InGaZnO<sub>4</sub> in a low-density amorphous state at 4.75 g/cm³, Zn atom (neighbours O at 1.85, 1.95 and 2.01 Å; nearest metal In at 2.99 Å; 2.25 Å from the defect) at an O vacancy with one H 3.1 Å away (charge 0; as H on metal; the missing O was bonded to 1 In, 1 Ga and 1 Zn; the metals nearest to the vacant site are In at 1.7 Å, Zn at 2.2 Å, Zn at 3.2 Å, In at 3.4 Å and Ga at 3.4 Å) | HSE06 on r2SCAN geometries (remark: a learned potential made the glass; this form is never the stable one in HSE06) | s-projected atomic spin population (PAW sphere) 0.002 electrons | α minus β p-electron population in the atom's PAW sphere 0.004 electrons | n<sub>d</sub>↑ − n<sub>d</sub>↓ in the atom's PAW sphere 0.004 electrons
a-In–Ga–Zn–O with cation ratio In:Ga:Zn = 2:1:1, In atom (neighbours O at 2.05, 2.16, 2.22 and 2.44 Å; nearest metal In at 3.11 Å; 1.83 Å from the defect) with the most spin in its sphere at an O vacancy with one H 2.4 Å away (charge 0; as H on metal; the missing O was bonded to 1 In and 2 Ga; the metals nearest to the vacant site are In at 1.8 Å, In at 2.4 Å, Ga at 2.6 Å, Zn at 3.0 Å and Ga at 3.5 Å) | HSE06 on r2SCAN geometries (remark: a learned potential made the glass; this form is never the stable one in HSE06) | s-projected atomic spin population (PAW sphere) 0.201 electrons | α minus β p-electron population in the atom's PAW sphere 0.097 electrons | n<sub>d</sub>↑ − n<sub>d</sub>↓ in the atom's PAW sphere 0.002 electrons
a-In–Ga–Zn–O with cation ratio In:Ga:Zn = 1:4:1, In atom (neighbours O at 2.04, 2.07, 2.08 and 2.08 Å; nearest metal Ga at 3.37 Å; 4.01 Å from the defect) at an O vacancy with one H 2.2 Å away (charge 0; as H on metal; the missing O was bonded to 3 Ga; the metals nearest to the vacant site are Ga at 1.6 Å, Ga at 1.7 Å, Ga at 2.4 Å, Ga at 3.7 Å and Ga at 3.7 Å) | HSE06 on r2SCAN geometries (remark: a learned potential made the glass; this form is never the stable one in HSE06) | s-projected atomic spin population (PAW sphere) 0.000 electrons | α minus β p-electron population in the atom's PAW sphere 0.000 electrons | n<sub>d</sub>↑ − n<sub>d</sub>↓ in the atom's PAW sphere 0.000 electrons
amorphous Ga-Zn oxide (Ga:Zn = 1:1), Zn atom (neighbours O at 1.94, 2.02, 2.18 and 2.22 Å; nearest metal Zn at 2.78 Å; 3.61 Å from the defect) at an O vacancy holding one H (charge 0; as H on metal; the missing O was bonded to 1 Ga and 3 Zn; nearest metals Zn at 1.7 Å, Zn at 2.0 Å, Ga at 2.2 Å, Zn at 2.7 Å and Zn at 3.0 Å) | LAK on r2SCAN geometries (remark: a learned potential made the glass; it may ionize in a larger cell; this form is never the stable one in HSE06) | s-projected atomic spin population (PAW sphere) 0.067 electrons | α minus β p-electron population in the atom's PAW sphere 0.042 electrons | n<sub>d</sub>↑ − n<sub>d</sub>↓ in the atom's PAW sphere 0.008 electrons
a-In–Ga–Zn–O with cation ratio In:Ga:Zn = 1:1:2, In atom (neighbours O at 2.09, 2.16, 2.16, 2.31 and 2.57 Å; nearest metal Ga at 3.18 Å; 2.05 Å from the defect) with the most spin in its sphere at an O vacancy with one H 3.6 Å away (charge 0; as H on metal; the missing O was bonded to 1 In, 1 Ga and 2 Zn; the metals nearest to the vacant site are In at 2.0 Å, In at 2.0 Å, Zn at 2.1 Å, Ga at 2.6 Å and Zn at 3.3 Å) | r2SCAN (remark: a learned potential made the glass; it may ionize in a larger cell; this form is never the stable one in HSE06) | s-projected atomic spin population (PAW sphere) 0.064 electrons | α minus β p-electron population in the atom's PAW sphere 0.038 electrons | n<sub>d</sub>↑ − n<sub>d</sub>↓ in the atom's PAW sphere 0.009 electrons
a-In–Ga–Zn–O with cation ratio In:Ga:Zn = 4:1:1, In atom (neighbours O at 2.07, 2.08, 2.12, 2.24 and 2.34 Å; nearest metal Zn at 3.00 Å; 2.47 Å from the defect) at an O vacancy with one H 3.5 Å away (charge 0; as H on metal; the missing O was bonded to 2 In, 1 Ga and 1 Zn; the metals nearest to the vacant site are Zn at 1.9 Å, In at 1.9 Å, Zn at 2.7 Å, In at 2.7 Å and In at 3.5 Å) | LAK on r2SCAN geometries (remark: a learned potential made the glass; it may ionize in a larger cell; this form is never the stable one in HSE06) | s-projected atomic spin population (PAW sphere) 0.002 electrons | α minus β p-electron population in the atom's PAW sphere 0.002 electrons | n<sub>d</sub>↑ − n<sub>d</sub>↓ in the atom's PAW sphere 0.001 electrons
a-In–Ga–Zn–O with cation ratio In:Ga:Zn = 4:2:3, H atom (neighbours Ga at 1.62 Å (which has 2 O), In at 2.06 Å (5 O); nearest O at 2.36 and 2.48 Å) at an O vacancy with one H 2.8 Å away (charge 0; as H on metal; the missing O was bonded to 2 In and 1 Ga; the metals nearest to the vacant site are Ga at 1.8 Å, Ga at 2.3 Å, In at 2.4 Å, Zn at 2.5 Å and In at 2.9 Å) | LAK on r2SCAN geometries (remark: a learned potential made the glass; it may ionize in a larger cell; this form is never the stable one in HSE06) | s-projected atomic spin population (PAW sphere) 0.036 electrons
amorphous In-Ga-Zn oxide (In:Ga:Zn = 1:2:1), O atom (neighbours Ga at 1.86 Å (which has 4 O), Ga at 1.92 Å (3 O), Ga at 1.93 Å (4 O); 2.87 Å from the defect) at an O vacancy holding one H (charge 0; as H on metal; the missing O was bonded to 1 In and 2 Ga; nearest metals Ga at 1.8 Å, Ga at 2.3 Å, Ga at 3.1 Å, In at 3.4 Å and Ga at 3.5 Å) | r2SCAN (remark: a learned potential made the glass; this form is never the stable one in HSE06) | s-projected atomic spin population (PAW sphere) 0.008 electrons | α minus β p-electron population in the atom's PAW sphere 0.048 electrons
amorphous In-Ga-Zn oxide (In:Ga:Zn = 1:3:2), Ga atom (neighbours O at 1.82, 1.85 and 1.86 Å; nearest metal Ga at 3.04 Å; 1.83 Å from the defect) with the most spin in its sphere at an O vacancy with one H 3.6 Å away (charge 0; as H on metal; the missing O was bonded to 1 Ga and 3 Zn; the metals nearest to the vacant site are Zn at 1.4 Å, Ga at 1.8 Å, Ga at 3.2 Å, Zn at 3.4 Å and Ga at 3.6 Å) | r2SCAN (remark: a learned potential made the glass; this form is never the stable one in HSE06) | s-projected atomic spin population (PAW sphere) 0.083 electrons | α minus β p-electron population in the atom's PAW sphere 0.103 electrons | n<sub>d</sub>↑ − n<sub>d</sub>↓ in the atom's PAW sphere 0.007 electrons
amorphous In-Ga-Zn oxide (In:Ga:Zn = 1:3:6), O atom (neighbours Ga at 1.90 Å (which has 3 O), Ga at 2.02 Å (5 O), Ga at 2.04 Å (4 O), Zn at 2.06 Å (4 O); 3.06 Å from the defect) at an O vacancy holding one H (charge 0; as H on metal; the missing O was bonded to 1 Ga and 3 Zn; nearest metals Zn at 1.8 Å, Zn at 2.0 Å, Ga at 2.2 Å, Zn at 2.5 Å and Zn at 3.2 Å) | r2SCAN (remark: a learned potential made the glass; this form is never the stable one in HSE06) | s-projected atomic spin population (PAW sphere) 0.008 electrons | α minus β p-electron population in the atom's PAW sphere 0.047 electrons
a-In–Ga–Zn–O with cation ratio In:Ga:Zn = 5:1:6, In atom (neighbours O at 2.06, 2.12, 2.18 and 2.27 Å; nearest metal Zn at 2.75 Å; 2.03 Å from the defect) with the most spin in its sphere at an O vacancy holding one H (charge 0; as H on metal; the missing O was bonded to 2 In and 2 Zn; nearest metals Zn at 1.9 Å, In at 2.0 Å, In at 2.0 Å, Zn at 2.3 Å and Zn at 3.1 Å) | HSE06 on r2SCAN geometries (remark: a learned potential made the glass; it may ionize in a larger cell; this form is never the stable one in HSE06) | s-projected atomic spin population (PAW sphere) 0.094 electrons | α minus β p-electron population in the atom's PAW sphere 0.060 electrons | n<sub>d</sub>↑ − n<sub>d</sub>↓ in the atom's PAW sphere 0.011 electrons
a-In–Ga–Zn–O with cation ratio In:Ga:Zn = 3:2:1, In atom (neighbours O at 2.05, 2.10, 2.12, 2.14 and 2.19 Å; nearest metal Ga at 3.09 Å; 3.77 Å from the defect) at an O vacancy holding one H (charge 0; as H on metal; the missing O was bonded to 1 In, 1 Ga and 2 Zn; nearest metals Zn at 1.9 Å, Ga at 1.9 Å, Zn at 2.4 Å, In at 2.4 Å and Ga at 2.6 Å) | LAK on r2SCAN geometries (remark: a learned potential made the glass; this form is never the stable one in HSE06) | s-projected atomic spin population (PAW sphere) 0.001 electrons | α minus β p-electron population in the atom's PAW sphere 0.001 electrons | n<sub>d</sub>↑ − n<sub>d</sub>↓ in the atom's PAW sphere 0.001 electrons
amorphous GaZnO_x (Ga/Zn = 5/1), H atom (neighbours Ga at 1.61 Å (which has 3 O), Ga at 2.03 Å (4 O); nearest O at 2.61 and 2.63 Å) at an O vacancy holding one H (charge 0; as H on metal; the missing O was bonded to 3 Ga; nearest metals Ga at 2.0 Å, Ga at 2.0 Å, Ga at 2.1 Å, Ga at 3.2 Å and Ga at 3.4 Å) | LAK on r2SCAN geometries (remark: a learned potential made the glass; it may ionize in a larger cell; this form is never the stable one in HSE06) | s-projected atomic spin population (PAW sphere) 0.006 electrons
amorphous Ga-Zn oxide (Ga:Zn = 1:2), Ga atom (neighbours O at 1.88, 1.95, 1.97 and 2.05 Å; nearest metal Zn at 2.76 Å; 2.64 Å from the defect) with the most spin in its sphere at an O vacancy holding one H (charge 0; as H on metal; the missing O was bonded to 2 Ga and 1 Zn; nearest metals Zn at 1.6 Å, Ga at 2.0 Å, Ga at 2.6 Å, Ga at 3.2 Å and Zn at 3.2 Å) | LAK on r2SCAN geometries (remark: a learned potential made the glass; it may ionize in a larger cell; this form is never the stable one in HSE06) | s-projected atomic spin population (PAW sphere) 0.092 electrons | α minus β p-electron population in the atom's PAW sphere 0.083 electrons | n<sub>d</sub>↑ − n<sub>d</sub>↓ in the atom's PAW sphere 0.016 electrons
amorphous GaZnO_x (Ga/Zn = 2/1), Ga atom (neighbours O at 1.88, 1.91, 1.96, 2.01 and 2.04 Å; nearest metal Ga at 2.86 Å; 4.31 Å from the defect) at an O vacancy (charge +1; the missing O was bonded to 2 Ga and 1 Zn; nearest metals Ga at 1.8 Å, Zn at 1.9 Å, Ga at 2.2 Å, Ga at 2.7 Å and Zn at 3.3 Å) | HSE06 on r2SCAN geometries (remark: a learned potential made the glass; this form is never the stable one in HSE06) | s-projected atomic spin population (PAW sphere) 0.004 electrons | α minus β p-electron population in the atom's PAW sphere 0.004 electrons | n<sub>d</sub>↑ − n<sub>d</sub>↓ in the atom's PAW sphere 0.001 electrons
amorphous InGaO_x (In/Ga = 1/2), O atom (neighbours Ga at 1.83 Å (which has 4 O), Ga at 1.84 Å (4 O), In at 2.16 Å (4 O); 3.11 Å from the defect) at an O vacancy holding one H (charge 0; as H on metal; the missing O was bonded to 1 In and 2 Ga; nearest metals Ga at 1.7 Å, In at 2.1 Å, Ga at 2.4 Å, In at 3.0 Å and Ga at 3.6 Å) | HSE06 on r2SCAN geometries (remark: a learned potential made the glass; it may ionize in a larger cell; this form is never the stable one in HSE06) | s-projected atomic spin population (PAW sphere) 0.006 electrons | α minus β p-electron population in the atom's PAW sphere 0.033 electrons